Within PBEsol, ordered VTa0.5Nb0.5S4 (space group Immm) is found to have a calculated density of 4.787 g/cm³, a nearest-neighbor distance averaged over all atoms of 2.327 Å, a lattice constant a of 6.473 Å, a b-axis length of 8.190 Å, a c lattice constant of 8.275 Å and a mean Nb–neighbor distance (6 nearest neighbors) of 2.416 Å. ordered Hf0.5Zr0.5SiO4 (space group I-4m2) was studied in LDA, where its calculated density equals 5.935 g/cm³, its nearest-neighbor distance averaged over all atoms equals 1.700 Å, its lattice constant a equals 6.545 Å, its c lattice constant equals 5.929 Å, its mean Zr–neighbor distance (8 nearest neighbors) equals 2.178 Å and its mean Hf–neighbor distance (8 nearest neighbors) equals 2.167 Å.